Computed values

compound; space group; method; result
Na2IrH5; Pnma; r2SCAN meta-GGA; "DOS effective mass md* of the conduction band 4.4 m₀; effective DOS Nc (T = 300 K) 2.3e+20 per cm³; energy distance from the lowest conduction band to the next 0.00 eV; hole effective mass 15 m₀; effective hole mass for density of states calculations 17 m₀; effective density of states in the valence band at room temperature 1.7e+21 per cm³"
CrSO4·5H2O; P-1; r2SCAN+U+rVV10; "principal component of the electric field gradient at the sulfur site 0.80 ×10²¹ V/m²; η of the EFG at S 0.27; size of the S NMR quadrupolar coupling CQ 1.35 MHz; highest NQR transition frequency for S 0.683 MHz"
Ra2VS4; P21/m; r2SCAN+rVV10; volume per atom 28.5 A^3/atom
monoclinic Na2NpO2Cl4; C2/m; r2SCAN shifted to the HSE06 gap; "long-wavelength refractive index 1.70; high-frequency dielectric constant ε∞ 2.89; refractive index at 589 nm 1.73; static electronic birefringence 0.040; birefringence at a wavelength of 589 nm 0.051; νd 32"